DFT results

formula & system & method & remark & log10 of the uptake rate on oxidised TiN over that on SiO2 (150 °C) & log10 of the uptake rate on oxidised TiN over that on SiO2 (250 °C) & log10 of the uptake rate on oxidised TiN over that on SiO2 (350 °C) \\
\hline
TiN(111) with a full O layer on the sites of the next N layer and one third of the O terminated by H, versus amorphous SiO$_2$ (4.1 OH/nm²) & initial uptake of HfCl4 after the inhibitor bis(dimethylamino)dimethylsilane (100 Pa; a layer with a one-molecule gap in each cell wherever it stays), precursor at 10 Pa & transition-state theory on optB88-vdW//r2SCAN+rVV10 (no better than guessing on published processes) & r2SCAN+rVV10 missed its lab check on sticking probabilities; first steps on ideal surfaces, not a film's selectivity; one patch of a glass that a learned potential made; the slab has a lower form; this approach missed its lab check on selectivity; uptake on SiO2 may be too high; uptake on oxidised TiN is rough & 0.1 & 0.5 & 1.0 \\